Calculated properties

1. orthorhombic Ag2GeTeS2 (No. 44), V_{Te}: r2SCAN+rVV10 with HSE06 band edges (remark: further charges may be stable) N_unpaired (q = 0) 0.00, N_unpaired (q = -1) 1, N_unpaired (q = -2) 0.00
2. monoclinic La3AgO6 (No. 10), La_{i}: r2SCAN with HSE06 band edges (remark: further charges may be stable) N_unpaired (q = +3) 0.00, N_unpaired (q = +2) 1, N_unpaired (q = +1) 0.00
3. Cu3N (Pm-3m), S on N's site: r2SCAN with HSE06 band edges N_unpaired (q = 0) 1, N_unpaired (q = -1) 0.00
4. monoclinic BaSrMgSi2O7 (No. 4), Li_{Sr}: r2SCAN with HSE06 band edges (remark: further charges may be stable) N_unpaired (q = 0) 1, N_unpaired (q = -1) 0.00
5. orthorhombic ordered Ga0.5Al0.5N (No. 26), C_{N}, 2a position with (x, y, z) = (0, 0.17, 0.39): r2SCAN with HSE06 band edges N_unpaired (q = +1) 2, N_unpaired (q = 0) 1, N_unpaired (q = -1) 0.00
6. cubic Ge(SeO3)2 (No. 205), Cl_{O}: r2SCAN with HSE06 band edges N_unpaired (q = +1) 0.00, N_unpaired (q = 0) 1, N_unpaired (q = -1) 0.00
7. CoNbO4 (C2/m), N on O's site, site 4i at 0.26 0 0.64: r2SCAN with HSE06 band edges N_unpaired (q = +1) 0.00, N_unpaired (q = 0) 1, N_unpaired (q = -1) 0.00
8. monoclinic AgAuO2 (No. 14), Cl_{O}: r2SCAN with HSE06 band edges (remark: further charges may be stable) N_unpaired (q = +1) 0.00, N_unpaired (q = 0) 1, N_unpaired (q = -1) 2
9. pyrite-type FeSe2, V_{Fe}: r2SCAN with HSE06 band edges (remark: further charges may be stable) N_unpaired (q = +4) 2, N_unpaired (q = +3) 1, N_unpaired (q = +2) 4, N_unpaired (q = +1) 3, N_unpaired (q = 0) 2, N_unpaired (q = -1) 1
10. rhombohedral Y3IrO6 (No. 148), F_{O}, Wyck. 18f, x/a = 0.04, y/b = 0.21, z/c = 0.4: r2SCAN with HSE06 band edges N_unpaired (q = +1) 0.00, N_unpaired (q = 0) 1, N_unpaired (q = -1) 0.00
11. Ba2LaTaO6 (C2/m), Ti on Ta's site: r2SCAN with HSE06 band edges N_unpaired (q = 0) 1, N_unpaired (q = -1) 0.00, N_unpaired (q = -2) 1
12. orthorhombic La2NBr2F (No. 72), F_{N}: r2SCAN with HSE06 band edges (remark: further charges may be stable) N_unpaired (q = +2) 0.00, N_unpaired (q = +1) 1